DFT-r2SCAN predicts that NaCu4S4 (sodium copper sulfide) in P-3m1, #164 has a density of 4.46 g/cm³, a cohesive energy of 3.64 eV/atom and a states at Fermi level of 0.24 per eV per atom.
r²SCAN+D4 predicts that YBiBr6 (yttrium bismuth bromide) in C2/m, #12 has a density of 4.50 g/cm³ and an energy above competing phases of 0 meV/atom.
DFT-r2SCAN predicts that CeOs5B4 (cerium osmium boride) in P2/m, #10 has a density of 15.25 g/cm³, an energy above competing phases of 149 meV/atom, a cohesive energy of 7.21 eV/atom and a states at Fermi level of 0.41 per eV per atom.
r²SCAN+rVV10 predicts that CaAl2Se4 (calcium aluminum selenide) in Ama2, #40 has a density of 3.89 g/cm³, an energy above competing phases of 14 meV/atom and a cohesive energy of 4.32 eV/atom.
DFT-r2SCAN predicts that VSbO4 in I41md has a density of 5.96 g/cm³ and a cohesive energy of 5.17 eV/atom. In experiments on VSbO4 (P42/mnm), the density is 5980 kg/m³, or 5.98 g/cm³.
r²SCAN+rVV10 gives La2Os2I (lanthanum osmium iodide) in P6_3/mmc, #194 a density of 9.12 g/cm³, an energy above competing phases of -44 meV/atom and a states at Fermi level of 0.88 per eV per atom.
r²SCAN+U predicts that LiV2F6 (lithium vanadium fluoride) in R3, #146 has a density of 3.52 g/cm³ and an energy above competing phases of 39 meV/atom.
DFT-r2SCAN gives SrCa2Zr2O7 (strontium calcium zirconium oxide) in Cmc2_1, #36 a density of 4.60 g/cm³, an energy above competing phases of 26 meV/atom and a cohesive energy of 6.61 eV/atom.
DFT-r2SCAN gives MgRh2H6 (magnesium rhodium hydride) in I4/mmm, #139 a density of 4.90 g/cm³, a cohesive energy of 3.05 eV/atom and a states at Fermi level of 0.23 per eV per atom.
DFT-r2SCAN predicts that CaFeF5 in C2/c has a density of 3.14 g/cm³ and a cohesive energy of 4.89 eV/atom. Experimentally, CaFeF5 (P21/c) has a density of 3.22 g/cm³.
DFT-r2SCAN gives Na3LiGe2O6 in P1, #1 a density of 3.37 g/cm³, an energy above competing phases of 16 meV/atom and a cohesive energy of 4.45 eV/atom.
r²SCAN+rVV10 gives Fr5I3BrCl in R3m a density of 5.93 g/cm³ and an energy above competing phases of 21 meV/atom.
r²SCAN+rVV10 predicts that Cs2LaBiS4 (cesium lanthanum bismuth sulfide) in R-3m, #166 has a density of 4.93 g/cm³, an energy above competing phases of 5 meV/atom and a cohesive energy of 4.14 eV/atom.
DFT-r2SCAN predicts that K2Bi3Te6 (potassium bismuth telluride) in C2/m, #12 has a density of 5.60 g/cm³, an energy above competing phases of 64 meV/atom, a cohesive energy of 2.55 eV/atom and a states at Fermi level of 0.74 per eV per atom.
DFT-r2SCAN gives Mg2AsI in R-3m, #166 a density of 3.56 g/cm³ and a cohesive energy of 2.74 eV/atom.
DFT-r2SCAN predicts that metaboric acid (HBO2) in Cc, #9 has a density of 2.64 g/cm³, an energy above competing phases of 63 meV/atom and a cohesive energy of 5.50 eV/atom. In experiments on HBO2 (cubic, P-43n), the density is 2.487 g/cm³ (single crystal).
DFT-r2SCAN predicts that intermetallic YPt2In in P6_3/mmc, #194 has a density of 12.21 g/cm³, an energy above competing phases of -26 meV/atom, a cohesive energy of 5.54 eV/atom and a states at Fermi level of 0.56 per eV per atom.
DFT-r2SCAN gives intermetallic NaZrAu2Sn2 in I-42d, #122 a density of 8.88 g/cm³, an energy above competing phases of 3 meV/atom, a cohesive energy of 3.81 eV/atom and a states at Fermi level of 0.62 per eV per atom.
DFT-r2SCAN predicts that LuAlF6 (lutetium aluminum fluoride) in P312, #149 has a density of 5.23 g/cm³, an energy above competing phases of 47 meV/atom and a cohesive energy of 5.73 eV/atom.
DFT-r2SCAN gives thallium oxyfluoride (TlOF) in Fddd, #70 a density of 9.81 g/cm³ and a cohesive energy of 3.29 eV/atom. Measurements on TlOF (cubic, I213) find a density of 9.9 g/cm³.
DFT-r2SCAN gives Ca3Mn2B10 in P2/m a density of 3.62 g/cm³, an energy above competing phases of 134 meV/atom, a cohesive energy of 5.28 eV/atom and a states at Fermi level of 0.24 per eV per atom.
r²SCAN+rVV10 gives Li2SnSe3 (lithium tin selenide) in P6_322, #182 a density of 5.08 g/cm³, an energy above competing phases of 88 meV/atom, a cohesive energy of 3.33 eV/atom and a states at Fermi level of 0.11 per eV per atom. Measurements on Li2SnSe3 (monoclinic) find a density of 4.078 g/cm³ (single crystal, calculated from X-ray cell).
r²SCAN+rVV10 predicts that boron nitride (BN) in P6_3/mmc, #194 has a density of 2.17 g/cm³, an energy above competing phases of 14 meV/atom and a cohesive energy of 6.94 eV/atom. In the lab, it shows a density of 2.25 g/cm³ (graphite-like, crystal specific gravity) and a cohesive energy of 6.6 eV per atom (hexagonal).
optB86b-vdW predicts that BiCuSBr2 in Cmcm, #63 has a density of 6.54 g/cm³ and an energy above competing phases of 54 meV/atom.
DFT-PBE gives Cs3LiPb4 in Cmcm a density of 5.54 g/cm³, an energy above competing phases of 72 meV/atom and a cohesive energy of 2.14 eV/atom.
r²SCAN+rVV10 predicts that 2H-LiNbSe2 in P63/mmc has a density of 5.93 g/cm³, an energy above competing phases of 38 meV/atom and a cohesive energy of 4.66 eV/atom.
r²SCAN+U predicts that MnCrO3 (manganese chromium oxide) in R3, #146 has a density of 5.18 g/cm³.
r²SCAN+rVV10 predicts that RbAgS (rubidium silver sulfide) in Pnma, #62 has a density of 3.66 g/cm³, an energy above competing phases of 16 meV/atom and a cohesive energy of 3.12 eV/atom.
DFT-r2SCAN predicts that Li3CuS2 in P-4m2 has a density of 2.80 g/cm³, an energy above competing phases of 19 meV/atom and a cohesive energy of 3.59 eV/atom.
DFT-r2SCAN gives calcium carbonate (CaCO3) in P2_1, #4 a density of 2.80 g/cm³ and a cohesive energy of 6.06 eV/atom. In experiments on CaCO3 (R-3c), the cohesive energy is 2849.3 kJ/mol (298.15 K, enthalpy of atomisation at 298 K). In experiments on CaCO3 (trigonal (marble), R-3c), the density is 2.71 g/cm³.
PBE+U gives Sr2NiIrO6 (strontium nickel iridium oxide) in C2/m, #12 a density of 6.86 g/cm³.
DFT-r2SCAN predicts that ScAlCO in R-3m, #166 has a density of 3.58 g/cm³, an energy above competing phases of 15 meV/atom and a cohesive energy of 6.43 eV/atom.